Simulation summary

Task: estimate the r2SCAN meta-GGA result for the (10-10) surface of LaAg3Zn2 in P63/mmc (3.9 Å film).
Answer: computed bandgap 0.0 eV